DFT results

At the r2SCAN level, Fe7Co4Ga [No. 2] shows a mean energy for a set of vacant lattice sites of 1.43 eV.
According to r2SCAN, Mn12Ge5 [No. 155] has a mean energy for a set of vacant lattice sites of 0.73 eV.
At the r2SCAN level, Pt5AgSi [P4/mmm] shows a mean energy for a set of vacant lattice sites of 0.57 eV.
According to r2SCAN, Fe2Co2NiAl [No. 164] has a mean energy for a set of vacant lattice sites of 1.45 eV.
At the r2SCAN level, Hf2Fe3Cu [P63/mmc] shows a mean energy for a set of vacant lattice sites of 2.44 eV.
At the r2SCAN level, Ag4In [Pnma] shows a mean energy for a set of vacant lattice sites of 0.62 eV.
According to r2SCAN, Hf2Co2Ga [No. 71] has a mean energy for a set of vacant lattice sites of 2.09 eV.
According to r2SCAN, La3Cu4 [Immm] has a mean energy for a set of vacant lattice sites of 1.19 eV.